DFT results

RbSbTe2 in R3m, (11-20) surface, 4.4 Å film by HSE06 (remark: doubtful: it includes the strain energy of another functional's geometry) -> surface energy 0.10 J/m²
InAl<sub>2</sub>Sb<sub>3</sub> in C2, (100) face, 6.7 Å thick film by PBEsol+D3 (remark: doubtful: it includes the strain energy of another functional's geometry) -> surface energy 0.73 J/m²
Pd<sub>6</sub>Al<sub>5</sub> in Immm, (001) face, 19.3 Å thick film by LDA (remark: doubtful: it includes the strain energy of another functional's geometry) -> surface energy 1.55 J/m²
Ru<sub>2</sub>CoNiAl<sub>4</sub> in I4/mmm, (100) face, 10.4 Å thick film by HSE06 (remark: doubtful: it includes the strain energy of another functional's geometry) -> surface energy 2.32 J/m²
Be2HgZnSe4 in Cm, (010) surface, 7.7 Å film by PBEsol -> surface energy 0.27 J/m²
β-USi<sub>2</sub> in P6/mmm, (11-20) face, 4.0 Å thick film by r2SCAN (remark: doubtful: it includes the strain energy of another functional's geometry) -> surface energy 1.20 J/m²
AmP in Fm-3m, (110) face, 8.0 Å thick film by HSE06 (remark: doubtful: it includes the strain energy of another functional's geometry) -> surface energy 0.87 J/m²
SrCuGaN in P4/nmm, (100) face, 3.7 Å thick film by r2SCAN -> surface energy 0.93 J/m²